First-principles data

Crystal & System & Functional & Al-F internuclear distance for the bond formed in going from reactants to products [Å] & Aluminum-fluorine bond order from Mayer analysis for the bond that the reaction forms \\
\hline
pre-reaction complex of the gas-phase ligand exchange PtHF$_5$ + AlH$_3$ → PtH$_2$F$_4$ + AlH$_2$F & on the triplet surface & ωB97X-D3(BJ) & 1.76 & 0.76 \\
the reactant complex of the gas-phase ligand exchange ReF6 + AlH(CH3)2 → ReHF5 + Al(CH3)2F & doublet & ωB97X-D3(BJ) & 2.19 & 0.17 \\
complex of Ta(CH$_3$)$_2$F$_3$ with Al(CH$_3$)$_2$F formed when Ta(CH$_3$)F$_4$ and Al(CH$_3$)$_3$ exchange ligands in the gas phase & calculated as a singlet & ωB97X-D3(BJ) & 1.79 & 0.63 \\
intermediate in the gas-phase ligand-exchange reaction RuOF$_4$ + AlI$_3$ → RuOF$_3$I + AlFI$_2$ & 2S+1 = 1, both reactant-side and product-side bonds present & ωB97X-D3(BJ) & 1.71 & 0.84 \\